DFT results

Ta_2 cluster on the clean Ti-terminated TiN(111) surface (most stable configuration found, no reaction with the surface) was studied in r2SCAN+rVV10 (remark: this method missed its lab check; the program warned about an electronic state; the slab's magnetism may be an artefact), where its −E_form per atom of the adsorbed cluster, relative to isolated adatoms (positive = stable) equals 0.53 eV, its E_(N−1) + E1 − EN (adsorbed clusters and isolated adatom) equals 1.05 eV, its energy per atom relative to the bulk metal equals 1.56 eV and its Eb/n relative to isolated gas-phase atoms (positive = bound) equals 6.74 eV. Within PBEsol, Rh cluster with 2 atoms on H-covered Si(110), at one H per top Si atom (putative global minimum, including any reaction with the surface) (remark: the same calculation in r2SCAN+rVV10 missed its lab check; it reacts with the surface, and a lower structure may well be missing) is found to have a −E_form per atom of the adsorbed cluster, relative to isolated adatoms (positive = stable) of 0.63 eV, an energy per atom relative to the bulk metal of 0.65 eV and an Eb/n relative to isolated gas-phase atoms (positive = bound) of 6.02 eV. Within r2SCAN+rVV10, Rh_2/α-cristobalite SiO₂(101), F coverage 4.9 per nm² (most stable configuration found, no reaction with the surface) (remark: this method missed its lab check; an atom lies within the surface; rests on an intact structure that is metastable against reacting with the surface; the flat form isn't level) is found to have a −E_form per atom of the adsorbed cluster, relative to isolated adatoms (positive = stable) of 0.65 eV and an E_(N−1) + E1 − EN (adsorbed clusters and isolated adatom) of 1.30 eV.